Task: estimate the r2SCAN-D4//ωB97X-D3(BJ) result for the reactant complex of the gas-phase reaction CH3CH2OH + SiCl(OSiH3)3 → HCl + Si(OSiH3)3(OCH2CH3) (singlet; second reactant: a molecular model of a chloride; surface modeled: silica) (remark: not checked against measurements).
Answer: relative enthalpy at 298 K (vs. separated reactants) -28.4 kJ mol⁻¹

Task: estimate the r2SCAN+rVV10 result for P42/nmc-phase HfO2 whose cation sites are 18.8% Dy and whose O sites are 4.69% vacant, the vacancies compensating the dopant (stress-free, one quasi-random Hf26Dy6O61 cell) (remark: not checked against measurements; the tetragonal cell is distorted, and is tetragonal only on average; nearer to cubic than to tetragonal).
Answer: bulk modulus K (VRH) 213 GPa and shear modulus (Voigt–Reuss–Hill average) 81 GPa